First-principles data

When an O atom (neighbours In at 2.11 Å (which has 5 O), In at 2.17 Å (5 O), In at 2.28 Å (5 O), In at 2.33 Å (5 O); 2.75 Å from the defect) at an O vacancy (charge +1; the missing O was bonded to 4 In; nearest metals In at 2.0 Å, In at 2.2 Å, In at 2.3 Å, In at 3.0 Å and Ga at 3.2 Å) in amorphous indium gallium oxide with an atomic In:Ga ratio of 3:1 is calculated with r2SCAN (remark: not checked against measurements; a learned potential made the glass; it may ionize in a larger cell; this form is never the stable one in HSE06), the isotropic hyperfine interaction constant of the ¹⁷O nucleus is -68.9 MHz, the oxygen-17 principal hyperfine parameter A of smallest magnitude is -60.2 MHz, the intermediate-magnitude principal component of the oxygen-17 hyperfine interaction is -60.3 MHz and the ¹⁷O hyperfine coupling Azz (largest-magnitude principal value) is -86.2 MHz.

When the CH2N–MoSi2(110) adsorption system (tetragonal substrate, molybdenum/silicon surface termination) is calculated with rev-vdW-DF2, the smallest bond length between C of the adsorbate and Mo of the surface is 2.28 Å, the smallest bond length between N of the adsorbate and Si of the surface is 1.86 Å, the smallest bond length between N of the adsorbate and Mo of the surface is 2.22 Å, the C-H bond length of the adsorbed species is 1.09 Å and the C-N bond length of the adsorbed species is 1.40 Å.

We ran PBEsol on tetragonal (P42/nmc) Hf0.5Zr0.5O2 with Gd on 6.25% of the cation sites and compensating vacancies on 1.56% of the O sites (clamped to the polar phase's (111) plane at -2% biaxial strain, in its own lowest orientation, one quasi-random Hf15Zr15Gd2O63 cell) (remark: the same calculation in r2SCAN+rVV10 missed its lab check; the tetragonal cell is distorted, and is tetragonal only on average) and found that its energy relative to the polar o-phase (Pca2_1) film is -7.6 meV per formula unit.

We ran ωB97M-V/SMD//B3LYP-D4 with no outer waters on [CdF3(OH)]²⁻(aq) (tetrahedral geometry, singlet state) and found that its Wiberg index for the cadmium–fluorine bond is 0.14 and its WBI(Cd–OH) is 0.24.

When a Cl atom (bonded to Mo, and to Ge of the surface) of intact adsorbed MoO2Cl2 on bare Ge(100), with buckled dimers (p(2×2)) (coverage 0.78 per nm²) is calculated with r2SCAN ΔSCF on r2SCAN+rVV10 geometries (remark: its lab check passed, but had no case like this), the Cl 2p3/2 BE (vs. E_vac of the adsorbate-free surface, one-point calibration to experiment) is 203.84 eV.

We ran HSE06 on Tc in an interstitial position (Tc_i) in diamond cubic Si (charge 0, spin 1/2, about D2d symmetry, nucleus: Si with 4 Si at 2.36 Å, 6.08 Å from the atom with the most spin, mean of 8 alike) (remark: sensitive to the k-mesh; the isotropic part lacks core polarization) and found that its A_iso(²⁹Si) is -3.84 MHz and its axial spin-dipolar term b of the ²⁹Si A-tensor (A∥ = a_iso + 2b) is -0.51 MHz.

We ran HSE06 + one-dimensional multiphonon theory on a Co dopant on a Hf site (Co_Hf) in baddeleyite-type HfO2 (total magnetic moment 3 μB for q = +2 and 2 μB for q = +1, metastable configuration at q = +2) (remark: the same atoms are lower as another defect; the spin is unsure; the host also self-traps holes; from an extrapolated curve; such values missed their lab check badly, and real capture can be far faster) and found that its hole-capture cross section of the +1 charge state at 300 K, direct multiphonon process is 2.7e-19 cm², its hole-capture cross section of the +1 charge state at 150 K, direct multiphonon process is 8.7e-22 cm², its hole-capture cross section of the +1 charge state at 450 K, direct multiphonon process is 3.5e-18 cm², its Cp (300 K, direct multiphonon capture, defect charge q = +1 before capture) is 1.8e-12 cm³/s and its thermal activation energy of σp near 300 K, hole capture by the defect in charge state +1 is 0.18 eV.

When TlCu6S4 (#139) (at the r2SCAN equilibrium geometry) is calculated with HSE06 + Boltzmann transport with a constant relaxation time (remark: the same calculation in r2SCAN missed its lab check on Hall coefficients for a constant mean free path; so anisotropic that a polycrystal's value can lie far from the mean), the initial slope dρ_H/dB of the ordinary Hall resistivity for B ∥ a at 295 K (negative if electron-like) is 1.29 ×10⁻¹⁰ m³/C, the 295 K low-field ordinary Hall coefficient (B along c, electrons negative, holes positive) is 7.05 ×10⁻¹⁰ m³/C and the direction-averaged ordinary low-field Hall coefficient RH at 295 K (negative for electrons) is 3.21 ×10⁻¹⁰ m³/C.